DFT results

r2SCAN+rVV10 gives a t-ZrO2 (101) slab in vacuum (P42/nmc, 6 cation layers) (indexed on a 3.6 × 3.6 × 5.2 Å cell, with 2 H2O taken up on each face, doped with 1 Ti for Zr per 45 Å² cell, dopants in the outermost cation layer) (remark: not checked against measurements) a dopant solution energy (rutile TiO2 consumed, monoclinic ZrO2 formed) of -0.138 eV per Ti.